Simulation summary

Within GGA-PBEsol, Zr8C4N (P-4m2) is found to have a density of electronic states g(E) within roughly 0.4 eV on either side of the Fermi level of 0.503 states/eV per atom. Mo2S2SeTe (P3m1) (-1% biaxial strain in the (0001) plane) was studied in GW (G0W0@PBE), where its calculated VBM–CBM gap equals 1.1 eV. LaScAl2O6 (Imm2) ((001) plane strained biaxially by -1.6%) was studied in vdW-DF, where its reciprocal of the direction-averaged inverse hole effective mass equals 1.078 m₀. AgPS (Pnma) (shear strain of +3% between the [010] and [100] directions) was studied in TM, where its strain-induced change in total energy equals -0.424 meV per atom and its shear stress equals -0.179 GPa. Within GGA-PBEsol, Sr3Ga2SnGe (Imm2) is found to have a density of electronic states g(E) within roughly 0.2 eV on either side of the Fermi level of 0.294 states/eV per atom. Pt3Ir2Co5 (P3m1) ((0001) plane strained biaxially by +1.5%) was studied in r²SCAN, where its density of electronic states g(E) within roughly 0.2 eV on either side of the Fermi level equals 0.949 states/eV per atom, its spin polarisation in the vicinity of the Fermi level equals -36.16 %, its largest single-site spin moment (m_max) equals 2.070 μ_B and its ⟨σ∥⟩ (tension positive) equals 6.169 GPa. CF-type monocalcium aluminate (16 GPa) was studied in r²SCAN, where its reciprocal of the direction-averaged inverse hole effective mass equals 1.364 m₀. YPd2Sn2 (I4/mmm) was studied in SCAN, where its calculated VBM–CBM gap equals 0.0 eV. Within SCAN, ordered PbS0.375Se0.5Te0.125 (P4/mmm) is found to have an average volume per atom of 29 A^3/atom. Ce2Cu2AlGa5 (Amm2) was studied in PET-OMat-S (machine-learned potential), where its Hill shear modulus equals 41.46 GPa, its Young's modulus (Voigt–Reuss–Hill average) equals 105.0 GPa, its Poisson's ratio (Voigt–Reuss–Hill average) equals 0.267, its longitudinal wave speed cL in a polycrystal equals 4.341 km/s, its S-wave velocity of the polycrystalline material equals 2.448 km/s and its elastic Debye temperature θD equals 304.9 K. Within PBEsol+D3(BJ), InAl2C (P6_3/mmc) is found to have a density of electronic states g(E) within roughly 0.2 eV on either side of the Fermi level of 0.134 states/eV per atom. Nb2FeNi9 (P4/mmm) (at the lattice parameters of Zr2FeNi9) was studied in HISS, where its magnetic moment per atom equals 0.6 Bohr magnetons per atom. Within MS-B86bl, HfPd2In (P4/mmm) ((001) plane strained biaxially by +0.8%) is found to have a density of electronic states g(E) within roughly 0.2 eV on either side of the Fermi level of 0.492 states/eV per atom, a mean Fermi speed of 4.184 10⁵ m/s, a strain-induced change in total energy of 1.329 meV per atom and a ⟨σ∥⟩ (tension positive) of 1.474 GPa. Within r²SCAN, Zn7Se5Te2 (R3m) is found to have a unit-cell edge length a of 4.101 Å, a lattice parameter c of 70.23 Å, a crystallographic density Dx of 5.395 g/cc and a mean nearest-neighbour (NN) spacing of 2.476 Å. NaCuCoTeSe (P3m1) was studied in PET-OMat-S (machine-learned potential), where its average volume per atom equals 22 A^3/atom. Within TASK, Pb2SnS2Te (P3m1) is found to have an electron band mass of 0.18 m₀. Within vdW-DF-C09, IrZn2Ge (P6_3/mmc) (remark: doubtful: it includes the strain energy of another functional's geometry) is found to have a formation energy from the elements of -0.2 eV/atom. Within LDA, VSe2 (P-3m1) (spins ferromagnetic) is found to have a calculated VBM–CBM gap of 0.0 eV. Within PET-OMat-S (machine-learned potential), La3Ni2S6 (I4/mmm) ((001) plane strained biaxially by -1.2%) is found to have a strain-induced change in total energy of 3.139 meV per atom and a ⟨σ∥⟩ (tension positive) of -1.956 GPa. LaTaN2O (Fmmm) (-1.5% axial strain in the [100] direction) was studied in SevenNet-l3i5 (machine-learned potential), where its strain-induced change in total energy equals 2.705 meV per atom and its axial stress under uniaxial loading (tensile positive) equals -4.298 GPa. Ba3NiO4 (R-3c) was studied in HSE, where its calculated VBM–CBM gap equals 3.5 eV. Sc3IrZn2 (I4/mmm) ((001) plane strained biaxially by -1%) was studied in r²SCAN, where its strain perpendicular to the (001) plane equals 1.060 %. Within MACE-MPA-0 (machine-learned potential), TiMoN2 (P-3m1) (remark: without LO-TO splitting) is found to have a highest Γ-point phonon frequency of 547 cm-1. Within r²SCAN, HfNi4Li (F-43m) is found to have a formation energy from the elements of -0.3 eV/atom. TaRhGa (Pnma) was studied in SevenNet-l3i5 (machine-learned potential), where its bulk modulus B0 equals 200 GPa. In4GeSb2Te (I-42m) was studied in r²SCAN, where its Hill shear modulus equals 21.50 GPa, its Young's modulus (Voigt–Reuss–Hill average) equals 55.32 GPa, its second-order elastic constant C11 equals 62.06 GPa, its second-order elastic constant C12 equals 34.12 GPa, its second-order elastic constant C13 equals 33.33 GPa and its second-order elastic constant C33 equals 62.86 GPa. Within MACE-MPA-0 (machine-learned potential), Hf4MoWPb2 (P4/mmm) (remark: doubtful: it relaxed to a cell whose proportions differ from the given one's by over 8%) is found to have a second-order elastic constant C44 of 51.09 GPa, a Poisson's ratio (Voigt–Reuss–Hill average) of 0.338, a longitudinal wave speed cL in a polycrystal of 3.390 km/s, a S-wave velocity of the polycrystalline material of 1.678 km/s and an elastic Debye temperature θD of 204.1 K. Ta3W2 (I4/mmm) was studied in GGA-PBEsol, where its formation energy from the elements equals -0.1 eV/atom. Within LDA, ReO3-type tungsten trioxide (remark: doubtful) is found to have an electron band mass of 0.23 m₀. Experiment gives WO3 (P21/c) an electron mass of 0.9 m_e (298 K, approximate value). Within TM, ordered PbHgS1.5Te0.5 (Pmmm) is found to have a density of electronic states g(E) within roughly 0.2 eV on either side of the Fermi level of 0.251 states/eV per atom. Within evGW0@r2SCAN, Li7TaO6 (R3) ((10-10) plane strained biaxially by +0.5%) is found to have a calculated lowest direct bandgap of 7.611 eV. SrTa2As2O11 (Cm) was studied in r²SCAN, where its formation energy from the elements equals -2.5 eV/atom.